r2SCAN gives NaCu3Al9 in C2/m a mean screening shift of Al 2p3/2 of -0.01 eV.